crystal & system & method & lattice constant a [Å] & lattice constant c [Å] & mean distance from the doped site to its 2 nearest neighbours [Å] & change in volume per atom [%] \\
\hline
TlSe-type In$_{0.5}$Ga$_{0.5}$Te & point defect $\mathrm{P_{Te}}$, on 1 of 16 sublattice sites & r2SCAN meta-GGA & 8.399 & 6.790 & 2.376 & -3.296 \\